First-principles data

With r²SCAN, we obtain for Ru$_{4}$NiAl$_{5}$ [C2/m, monoclinic] a formation energy per atom of -0.76 eV per atom.
Calculations on Ta$_{3}$Pd$_{2}$PtIn$_{3}$ [P$\bar{6}$2m, hexagonal] with HSE06 yield a formation energy per atom of -0.23 eV per atom.
Calculations on Rh$_{5}$Ni [P4/mmm, tetragonal] with r2SCAN-L (remark: doubtful: it includes the strain energy of another functional's geometry) yield a formation energy per atom of 0.04 eV per atom.
With RPA@r2SCAN, we obtain for InTaNi$_{2}$ [P4/mmm, tetragonal] a formation energy per atom of -0.18 eV per atom.